MgZrPtPd intermetallic (F-43m, cubic), Zn_Mg defect, 1 out of 8 by PBEsol → energy of substitution 0.35 eV
LaIrAl6 (P4/mmm), Ba substituting for La, 1 in 4 by PET-OMAD-S (machine-learned potential) → energy of substitution 0.59 eV
hafnium selenide Hf5Se4 (I4/m, tetragonal), S_Se defect, 1 out of 12 by PET-OMat-S (machine-learned potential) → energy of substitution -0.33 eV
RbK3Cu2As2 (Pm), Zn substituting for Cu, 1 in 8 by LDA (remark: doubtful: it includes the strain energy of another functional's geometry) → energy of substitution 0.31 eV
RuAl2 intermetallic (I4/mmm, tetragonal), Nb_Al defect, 1 out of 18 by PBEsol (remark: doubtful) → energy of substitution 1.69 eV
Sb4O5Cl2 (P21/c, monoclinic), S_Cl defect, 1 out of 8 by PBEsol → energy of substitution 2.31 eV
Li2CoGeS4 (Pc, monoclinic), Te_S defect (site 1 of 4), 1 out of 16 by LDA (remark: doubtful: it includes the strain energy of another functional's geometry) → energy of substitution 1.37 eV
nickel germanide Ni2Ge (P63/mmc, hexagonal), Mn_Ni defect (11-fold site), 1 out of 24 by PBEsol → energy of substitution 0.75 eV
hafnium niobium boride HfNb2B4 (Immm, orthorhombic), C_B defect (9-fold site), 1 out of 20 by r2SCAN → energy of substitution 1.70 eV
Zn3S2Se (P21, monoclinic), Al_Zn defect (site 2 of 3), 1 out of 12 by MACE-MPA-0 (machine-learned potential) → energy of substitution -0.17 eV
MgTi5Ni6 (C2/m), Ta substituting for Ti (site 2 of 3), 1 in 10 by PET-OMAD-S (machine-learned potential) → energy of substitution 0.60 eV
strontium silver telluride SrAg2Te2 (I4/mmm, tetragonal), Se_Te defect, 1 out of 18 by LDA (remark: doubtful: it includes the strain energy of another functional's geometry) → energy of substitution -0.31 eV
Sc3Ir2Ga3 intermetallic (P31m, trigonal), Hf_Sc defect, 1 out of 9 by r2SCAN+SOC (remark: doubtful: it includes the strain energy of another functional's geometry) → energy of substitution 0.01 eV
MnNiZn6 intermetallic (P4/mmm, tetragonal), Co_Ni defect, 1 out of 4 by r2SCAN+rVV10 (remark: doubtful: it includes the strain energy of another functional's geometry) → energy of substitution 0.49 eV
NbMo5 intermetallic (C2/m, monoclinic), Hf_Nb defect, 1 out of 6 by r2SCAN+SOC (remark: doubtful: it includes the strain energy of another functional's geometry) → energy of substitution 0.09 eV
calcium hafnium zirconium antimonide Ca2HfZrSb4 (P2/m, monoclinic), Se_Sb defect (next to 3 Ca, 1 Hf and 2 Zr), 1 out of 16 by PBEsol → energy of substitution -1.45 eV
InGa3N2Sb2 (C2), Zn substituting for In, 1 in 4 by GAM → energy of substitution 0.24 eV
lanthanum aluminum nitride La9Al3N2 (P-3m1, trigonal), Ga_Al defect (site 2 of 2), 1 out of 6 by r2SCAN+SOC (remark: doubtful: it includes the strain energy of another functional's geometry) → energy of substitution -0.32 eV
CsNaPH (P3m1), Mg substituting for Na, 1 in 9 by r2SCAN → energy of substitution 0.61 eV
K3ReH6 (Fm-3m), Rb substituting for K (6-fold site), 1 in 12 by r2SCAN (remark: doubtful: the cells may differ in a second way, such as a distortion that only some of them made, so their differences needn't come from the stated change) → energy of substitution 0.17 eV
CaTi2O4 (Cmcm), P substituting for O (next to 2 Ca and 3 Ti), 1 in 24 by PBEsol → energy of substitution 6.51 eV
Mg2Zn2S3Se (R3m, rhombohedral), Ga_Zn defect (next to 4 S), 1 out of 8 by r2SCAN+D4 → energy of substitution 1.69 eV
L10 MnPd (P4/mmm), Bi substituting for Mn, 1 in 16 by r2SCAN+rVV10 (remark: doubtful: it includes the strain energy of another functional's geometry) → energy of substitution 0.94 eV
Pb2CdSeTe2 (P-3m1, trigonal), Bi_Te defect, 1 out of 8 by SCAN (remark: doubtful: it includes the strain energy of another functional's geometry) → energy of substitution 1.52 eV
strontium thorium bromide SrThBr6, S_Br defect (next to 2 Th) in a sheet, 1 out of 24 by r2SCAN → energy of substitution 1.92 eV
kesterite Cu2ZnSnSe4 (I-4, tetragonal), Ir_Cu defect (site 1 of 2), 1 out of 10 by PBEsol → energy of substitution 2.44 eV
Ti5Sn3 (P63/mcm), K substituting for Ti (15-fold site), 1 in 20 by r2SCAN → energy of substitution 2.96 eV
HfGeO4 (I41/a), Cu substituting for Ge, 1 in 4 by r2SCAN+rVV10 (remark: doubtful: it includes the strain energy of another functional's geometry) → energy of substitution 6.38 eV
ScAgV2O7 (C2), W substituting for V, 1 in 6 by PBEsol → energy of substitution 1.81 eV
yttrium scandium nitride YScN2 (P2/m, monoclinic), C_N defect (site 2 of 4), 1 out of 12 by r2SCAN → energy of substitution 4.00 eV
MgScCu2 intermetallic (Fm-3m, cubic), Sn_Mg defect, 1 out of 8 by vdW-DF2 (remark: doubtful: it includes the strain energy of another functional's geometry) → energy of substitution 0.20 eV
CaAsSe3 (P1, triclinic), Si_As defect (site 1 of 2), 1 out of 6 by PBEsol → energy of substitution 0.40 eV